According to r2SCAN, an ordered alloy with Zn on 1 of 8 Al sites in AlN [P63mc] (wurtzite structure, neutral Al7ZnN8 cell of symmetry P3m1, in tension along [0001], other stresses relaxed) has a true tensile stress at 1% strain of 2.71 GPa, a true tensile stress at 2.5% strain of 7.80 GPa, a true tensile stress at 5% strain of 16.6 GPa, a true tensile stress at 7.5% strain of 25.0 GPa, a true tensile stress at 10% strain of 32.3 GPa and a true tensile stress at 12.5% strain of 38.0 GPa.